Calculated properties

tetragonal HfPt₂Cu (P4/mmm) was studied in HSE06 hybrid DFT, where its cell volume per atom equals 16 Å^3/atom.

trigonal HfZr₄Se₁₀ (P3̄m1) (+3% uniaxial strain along [11-20]) was studied in r2SCAN+rVV10, where its cell volume per atom equals 26 Å^3/atom.

trigonal Pb₂SnSTe₂ (P3m1) (+1.6% biaxial strain in the (0001) plane) was studied in r2SCAN+rVV10, where its cell volume per atom equals 31 Å^3/atom.

Within DFT (PBEsol), cubic Mg₄SSe₃ (Pm3̄m) (-1.5% uniaxial strain along [001]) is found to have a cell volume per atom of 19 Å^3/atom.

Within BEEF-vdW, orthorhombic W₃MoC₄ (Amm2) is found to have a cell volume per atom of 11 Å^3/atom.

Within DFT (PBEsol), cubic BaPbNb₂O₆ (Fm3̄m) (at 7.5 GPa) is found to have a cell volume per atom of 13 Å^3/atom.

RbK2Cu3AsP (R3m) was studied in MACE-MPA-0 (machine-learned potential), where its cell volume per atom equals 25 Å^3/atom.

Within r2SCAN+rVV10, tetragonal Nb₂Co (I4/mcm) (+1.5% biaxial strain in the (110) plane) is found to have a cell volume per atom of 15 Å^3/atom.

Within DFT (PBEsol), orthorhombic NbVN₂ (Pmm2) (1 + 1 superlattice) is found to have a cell volume per atom of 10 Å^3/atom.

Within DFT (PBEsol), Cs3KRb2Au3I3 (Cm) is found to have a cell volume per atom of 46 Å^3/atom.

trigonal InGa₂P₃ (P3m1) (-1.6% biaxial strain in the (0001) plane) was studied in r2SCAN meta-GGA, where its cell volume per atom equals 21 Å^3/atom.

orthorhombic Pb₃CdS₄ (Pmmm) was studied in AM05, where its cell volume per atom equals 24 Å^3/atom.

Within PET-OMat-S+D3(BJ) (machine-learned potential), TiBr2 (R3m) is found to have a cell volume per atom of 22 Å^3/atom.

NiAs-type BaO was studied in DFT-LDA, where its cell volume per atom equals 20 Å^3/atom.

Ru3ZnSiGe (I4/mmm) was studied in HSE06 hybrid DFT, where its cell volume per atom equals 13 Å^3/atom.

hexagonal SnCN₂ (P6₃/mmc) was studied in AM05, where its cell volume per atom equals 17 Å^3/atom.